- zincblende GaAs, defect pair of a substitutional Si impurity at the As site and a substitutional Si impurity at the Ga site, charge 0: r2SCAN meta-GGA (remark: such values missed their lab check; one k-point can split like atoms by about 0.3 eV) mean initial-state As 3d binding energy shift of 3 atoms at 3.0 Å from the defect centre, relative to the pristine crystal 0.32 eV, mean initial-state As 3d binding energy shift of 2 atoms at 4.2 Å from the defect centre, relative to the pristine crystal -0.06 eV